First-principles data

N12 predicts that rhombohedral Zn2TiSnO6 in R3 (in the Zn2TiGeO6 lattice) has a theoretical Eg^dir of 3.154 eV. HSE06 predicts that tetragonal SrCaTe2 in P4/mmm has a theoretical Eg^dir of 2.423 eV. MS2 gives triclinic BaPtTe6 in P-1 a theoretical Eg^dir of 0.755 eV. HSE06 predicts that AlB2PAs2 in Imm2 has a theoretical Eg^dir of 2.043 eV and an orientationally averaged effective hole mass (harmonic average) of 0.267 m₀. GGA-PBEsol predicts that trigonal Sr3OTe2 in P-3m1 has a theoretical Eg^dir of 1.442 eV. WC predicts that orthorhombic InAl3P2As2 in Amm2 (uniaxially strained by +3.6% along [100], zero transverse strain) has a theoretical Eg^dir of 1.238 eV. ωB97X predicts that orthorhombic Mg2OS in Pmmn (2 GPa) has a theoretical Eg^dir of 9.439 eV. B3LYP gives trigonal RaInO6I in P312 a theoretical Eg^dir of 4.033 eV.